Computed values

crystal, space group, case, theory, remark, result
cubic Ba2 H6 Ru1, Fm3̄m, -, PBE0, -, theoretical maximum gap around the Fermi energy 3.947 eV; theoretical E_gap (HOMO-LUMO) 3.947 eV
monoclinic Co2 Ir3 Ru2, C2/m, "(1 0 0) facet, 8.7 Å film", r2SCAN, -, surface energy σ 2.53 J m-2
trigonal C2 Mo1 Ta1, P3̄m1, "neutral Ta monovacancy, 36-atom cell", PBEsol, -, DOS within ~0.4 eV of EF 0.527 states/eV per atom
monoclinic As4 Ca5 P4, C2/m, -, PBEsol, without LO-TO splitting, maximum zone-center phonon frequency (no LO-TO splitting) 458 cm-1
trigonal Mg2 Sb2 Zn1, P3m1, "Ga atom occupying a Zn lattice site, 1 in 9", PBEsol+D3(BJ), -, theoretical E_gap (HOMO-LUMO) 0.000 eV
monoclinic Cu4 Si4 Y3, C2/m, -, WC, -, DOS within ~0.4 eV of EF 0.249 states/eV per atom
tetragonal Cu1 O1 S1 Sc1, P4/nmm, "(1 0 1) facet, 13.2 Å film", HLE17, "doubtful: the cells may differ in a second way, such as a distortion that only some of them made, so their differences needn't come from the stated change", IP 5.93 eV
orthorhombic Fe14 Ge1 Mn1, Cmmm, "neutral Ge on the Fe site (site 4 of 6), 32-atom cell, from the pure elements", MACE-MPA-0 (machine-learned potential), -, energy of formation -0.36 eV
tetragonal Ge1 O6 Sc1 Ta1, P4₂nm, "Ti atom occupying a Sc lattice site, 1 in 4", HSE06, -, theoretical maximum gap around the Fermi energy 1.993 eV; theoretical E_gap (HOMO-LUMO) 1.871 eV; M_tot per cell 1 μB; maximum site-projected spin moment 0.676 μB
L12 TiAl3, Pm-3m, "Pb substituting for Ti, 12.5% Pb", r2SCAN, -, lattice parameter a 4.004 angstrom; average nearest-neighbor distance at the 12-coordinate dopant site 2.915 angstrom; relative change in volume per atom 3.734 %
orthorhombic N1 Sn1 Zr3, Cmcm, "P atom occupying a N lattice site, 1 in 6", MACE-MPA-0 (machine-learned potential), -, substitution energy 1.22 eV
tetragonal Al4 Rh1 Si2 Sr1, P4/mmm, "Ag atom occupying a Rh lattice site, 25% Ag", r2SCAN, -, lattice parameter a 4.246 angstrom; cell parameter along the c axis 8.251 angstrom; average nearest-neighbor distance at the 8-coordinate dopant site 2.620 angstrom; relative change in volume per atom 1.295 %
tetragonal Cd1 Pd3 Pt1 Zn1, I4/mmm, -, MS-B86bl, -, DOS within ~0.4 eV of EF 0.735 states/eV per atom
monoclinic As2 Bi1 Pt2 Sb1, P2₁, -, MN15-L, -, reflectance at 589 nm 57.00 %; imaginary refractive index (589 nm) 3.297; optical constant n at 193 nm 1.403; imaginary refractive index (193 nm) 2.303
Bi2 Br1 I1 O2, -, "neutral Bi on the I site in a sheet, 24-atom cell", r2SCAN, doubtful, M_tot per cell 2 μB; maximum site-projected spin moment 1.177 μB
trigonal Au1 Bi1 Sn1, P3m1, "(112̄0) facet, 8.4 Å film", PBEsol, -, DOS within ~0.2 eV of EF 0.599 states/eV per atom
tetragonal Al2 Ti1 V1, I4/mmm, "neutral Al monovacancy, 36-atom cell", PBEsol, -, DOS within ~0.4 eV of EF 0.782 states/eV per atom
orthorhombic Ca2 Cd1 O3, Immm, "(0 0 1) facet, 5.0 Å film", r2SCAN, -, surface energy σ 1.76 J m-2
tetragonal Cu1 La2 Li1 O2 S2, P4̄m2, "Mg atom occupying a Cu lattice site, 1 in 4", SCAN, -, theoretical maximum gap around the Fermi energy 2.484 eV; theoretical E_gap (HOMO-LUMO) 0.000 eV
monoclinic Ga2 P1 Sb1, Cm, "(0 1 0) facet, 6.1 Å film", HSE06, -, surface energy σ 0.63 J m-2
triclinic Ag2 Ge1 Hg1 S1 Te3, P1, -, PBEsol, -, enthalpy of formation -0.10 eV per atom
monoclinic Al2 As2 Ga3 N3, C2, -, r2SCAN, -, enthalpy of mixing ΔH_mix from the C2 end members Al₅N₃As₂ and Ga₅N₃As₂ -41.48 meV/atom
hexagonal Co3 Si1, P6₃/mmc, "Sn atom occupying a Si lattice site, 1 in 6", HSE06, doubtful: the cell isn't fully relaxed, DOS within ~0.4 eV of EF 0.297 states/eV per atom; spin polarization near EF -15.03 %; M_tot per cell 31.62 μB; maximum site-projected spin moment 1.901 μB
BaPbSr2Hf2S8, Amm2, -, HISS, -, volume 26.1 Å^3/atom